Calculated properties

- Pt2PdTeSe5 (space group Cm): HSE06 (remark: doubtful: it relaxed to a cell whose proportions differ from the given one's by over 8%) V/N 21.9 Å3/atom